Calculated properties

Crystal & Space group & Functional & Result \\
\hline
ordered Mg$_{0.2}$Cd$_{0.2}$Zn$_{0.6}$S$_{0.2}$Se$_{0.8}$ & Cm, no. 8 & HSE & Mg–neighbour distance averaged over the 4 closest atoms 2.563 Å; Cd–neighbour distance averaged over the 4 closest atoms 2.596 Å \\
MgZnCd2Te4 & Cm & HSE & Mg–neighbour distance averaged over the 4 closest atoms 2.784 Å; Zn–neighbour distance averaged over the 4 closest atoms 2.692 Å \\
Ca2Mg3CdSb4 & Cm & GGA-PBEsol & Mg–neighbour distance averaged over the 4 closest atoms 2.862 Å; Cd–neighbour distance averaged over the 4 closest atoms 2.882 Å \\
ZnMg$_{5}$S$_{2}$Se$_{2}$Te$_{2}$ & P1, no. 1 & r²SCAN & Mg–neighbour distance averaged over the 4 closest atoms 2.612 Å \\
MgCaSe$_{2}$ & C2/m, no. 12 & r²SCAN & Mg–neighbour distance averaged over the 4 closest atoms 2.689 Å; Ca–neighbour distance averaged over the 4 closest atoms 2.867 Å \\
Ga$_{7}$MgSr$_{2}$ & C222, no. 21 & r²SCAN & Mg–neighbour distance averaged over the 4 closest atoms 2.694 Å \\
Mg$_{3}$PbTeSSe$_{2}$ & Cm, no. 8 & r²SCAN & Mg–neighbour distance averaged over the 4 closest atoms 2.621 Å \\
MgCa$_{2}$Se$_{3}$ & Cc, no. 9 & r²SCAN & Mg–neighbour distance averaged over the 4 closest atoms 2.594 Å; Ca–neighbour distance averaged over the 4 closest atoms 2.835 Å \\